Task: estimate the DFT-HSE06 result for the Bi–vacancy pair (VGe–BiGe) in diamond-cubic Ge in Fd$\bar{3}$m (at the measured lattice, charge -2, spin 1/2, about Cs symmetry, nucleus: Bi with 4 Ge at 2.73 to 3.20 Å, part of the defect, 3.29 Å from the atom with the most spin) (remark: probably depends on the cell's size; sensitive to the k-mesh; the isotropic part lacks core polarization).
Answer: isotropic ²⁰⁹Bi hyperfine coupling a -33.8 MHz and axial ²⁰⁹Bi hyperfine coupling b (A∥ = a + 2b) 4.27 MHz

Task: estimate the PBEsol on HSE06 geometries result for Bi on Al's site in α-Al2O3 in R-3c (charge +1, spin 1/2, about C3 symmetry, nucleus: Bi with 6 O at 2.08 to 2.22 Å, part of the defect and with the most spin) (remark: the isotropic part lacks core polarization).
Answer: isotropic ²⁰⁹Bi hyperfine coupling a 26581 MHz and axial ²⁰⁹Bi hyperfine coupling b (A∥ = a + 2b) 23.0 MHz